First-principles data

formula  symmetry  system  method  remark  result  measured
L12 MnNi3  -  -  HSE  -  electronic DOS in a window of about ±0.2 eV centered on the Fermi energy 0.270 states/eV per atom; DOS spin polarization near E_F -41.36 %; highest spin moment of any atom 3.949 μ_B  ordered moment = 3.2 μB (for Mn, ordered alloy)
Sc3N  P6_3/mcm, hexagonal  -  r²SCAN  -  formation energy per atom -0.98 eV/atom  -
ZrAlB4  Pmmm, orthorhombic  1 + 1 superlattice  GGA-PBEsol  -  formation energy per atom -0.50 eV/atom  -
ZnSnP2  P-4m2, tetragonal  +2% biaxial strain in the (001) plane  r²SCAN  -  a 4.082 angstrom; c lattice constant 5.518 angstrom; density ρ 4.442 g/cm³; nearest-neighbor distance averaged over all atoms 2.429 angstrom; minimum first-shell distance around P 2.391 angstrom; maximum distance from P to its first-shell neighbors 2.541 angstrom  unstrained ZnSnP2 (chalcopyrite, I-42d): density = 4.53 g/cm³ (from lattice constants)
Li5NCl2  Immm, orthorhombic  -  PET-OMAD-S (machine-learned potential)  -  average volume per atom 15.0 A^3/atom  -
Zr10AgAu  C2/m, monoclinic  -  DFT-LDA  -  electronic DOS in a window of about ±0.4 eV centered on the Fermi energy 1.300 states/eV per atom  -
MnHfSb2  P-3m1, trigonal  -  LAK  -  calculated VBM–CBM gap 0.00 eV  -
Sr3Ca3SnS8  R-3m, rhombohedral  -  r²SCAN  -  a 8.172 angstrom; c lattice constant 20.49 angstrom; density ρ 3.188 g/cm³; nearest-neighbor distance averaged over all atoms 2.767 angstrom; minimum first-shell distance around S 2.616 angstrom; maximum distance from S to its first-shell neighbors 2.985 angstrom  -
Fe8CoNi3  C2/m  -  r²SCAN  -  formation energy per atom -0.06 eV/atom  -
ZnCd3SSeTe2  Cm, monoclinic  -  r²SCAN  -  reciprocal of the direction-averaged inverse hole effective mass 0.247 mₑ; ω_max(Γ) of the simulation cell 268.1 cm^-1; ΔE_mix vs. I-42m Cd4SSeTe2 and I-42m Zn4SSeTe2 3.759 meV/atom  -
AuCuSc2Te4  I-42m, tetragonal  on the lattice of AuCuIn2Te4  GGA-PBEsol  -  calculated VBM–CBM gap 0.63 eV  -
MgBeSi2As4  I-4, tetragonal  -  GGA-PBEsol  doubtful  average high-frequency dielectric constant 11.05; n_∞ (orientational average) 3.325  -